Computed values

r2SCAN predicts that KInO2 [#122] has a calculated bandgap energy of 2.2 eV.
r2SCAN+rVV10, for the best-conducting or the mean polarisation predicts that ZnBN [#166] has a photon energy at which the interband ε2 reaches 1 for the best-conducting or the mean polarization of 1.32 eV and a lowest plasmon excitation energy (polarization-averaged or polarized along the best-conducting direction) of 4.74 eV.
r2SCAN+rVV10 predicts that Cr2S3 [#167] has a highest magnetic moment on any atom of 2.77 μ_B, a net magnetization of 0.83 T and an energy of the lowest non-ferromagnetic order relative to the ferromagnetic state of 20.8 meV per magnetic atom. When Cr2S3 (hexagonal) is measured, the ordered moment is 2.1 μB (for Cr, neutron diffraction).
r2SCAN+rVV10 gives TlFeSe2 [#43] an electron effective mass for density of states calculations of 2.80 m₀, an electron effective mass in the lightest direction of 2.01 m₀, a heaviest principal electron mass of 2.91 m₀, a CB to CB+1 separation ΔE at the CBM k-point of 0.33 eV, a DOS effective mass md* for holes of 1.41 m₀ and a lowest hole effective mass in any crystal direction of 0.49 m₀.
r2SCAN+rVV10 predicts that Ge2As2Se3S2 [#164] has a lowest zone-center optical phonon frequency of -110 cm⁻¹ and a top of the phonon spectrum at Γ with the LO–TO correction applied of 285 cm⁻¹.
r2SCAN gives Na3TlF6 [#165] a magnetic moment of 0.0 Bohr magnetons per atom.
r2SCAN+rVV10 gives Ba2ZnO2I2 [#12] a calculated density of 5.45 g/cm³, an E_hull (compound itself excluded from the hull) of 22 meV/atom and a crystal binding energy relative to isolated atoms of 4.35 eV atom⁻¹.
r2SCAN+rVV10 predicts that CuCdAsSe4 [I-4] has a formation energy from the elements of -0.2 eV atom⁻¹.
r2SCAN, from the optical spectrum predicts that MgPt2Ga [#123] has a free-carrier plasma frequency ωp of 7.39 eV.
r2SCAN gives SrAu3Ge [#129] a flat-surface solar absorptance of 38 %, a plasmonic quality factor −ε1/ε2 at 300 nm of 0.28, a R(300 nm) of 40 % and a T_vis (daylight, 10 nm thick film) of 30 %.
r2SCAN gives ThZn4 [#139] an electron-phonon resistivity at 300 K of 20 μΩ·cm.
r2SCAN gives LiZnB3C3 [C2/m] a formation energy from the elements of -0.1 eV atom⁻¹.
r2SCAN gives Ba2Ca(BO3)2 [#166] a static dielectric constant κ of 12.
r2SCAN+rVV10 predicts that NaN3 [#166] has a static dielectric constant κ of 4. Experimentally, it has a static permittivity of 6.4.
r2SCAN predicts that SrNiSb [P63/mmc] has an average volume per atom of 25 Å³/atom.
r2SCAN predicts that Ti4Nb11Cu [P-43m] has a calculated density of 7.63 g/cm³, an E_hull (compound itself excluded from the hull) of 58 meV/atom, a crystal binding energy relative to isolated atoms of 5.78 eV atom⁻¹ and a total DOS at the Fermi energy of 1.21 per eV per atom.
r2SCAN, for the best-conducting or the mean polarisation gives NaLi5Sn4 [R3m] (remark: above a zero of ε1 at 0.32 eV that is too damped to count) a lowest plasmon excitation energy (polarization-averaged or polarized along the best-conducting direction) of 12.07 eV.
r2SCAN+rVV10 gives BiMnSe2I [#12] a calculated bandgap energy of 1.5 eV.
r2SCAN gives Na5Si(PO4)3 [#155] (remark: without LO-TO splitting) a highest optical phonon frequency at Γ of 1175 cm⁻¹.
r2SCAN gives Li6MgTiN4 [P-43m] a magnetic moment of 0.0 Bohr magnetons per atom.
G0W0 from r2SCAN predicts that Ba2PbHfO6 [#148] (start: r²SCAN) has a lowest direct Eg^QP (G0W0 from r2SCAN) of 4.21 eV and a ΔEg (direct minus fundamental, G0W0 from r²SCAN) of 0.01 eV.
PBEsol predicts that K2AcNb3O9 [#123] has an electrical resistivity due to phonon scattering at room temperature along the least resistive direction of 22.15 μΩ·cm, a maximum-to-minimum directional resistivity ratio of 3.45, a ρph(77 K) from Ziman's resistivity formula of 2.34 μΩ·cm, a phonon-limited (1/ρ)(dρ/dT) at room temperature of 0.448 % per K, a Drude relaxation time at room temperature of 15.1 fs and a PBEsol plasma energy of 3.35 eV.
r2SCAN+rVV10 predicts that Tl3AsTe3 [#198] has an average volume per atom of 33 Å³/atom.
r2SCAN predicts that RhTe2 [#225] has a bandwidth of hyperbolic dispersion of 0.00 eV, a C* (CIE L*C*h) of 3, a L* colour parameter of 76, a CIELAB red–green component of 2, a yellowness (b*) of -2 and a smallest eigenvalue of the plasma frequency tensor of 5.05 eV.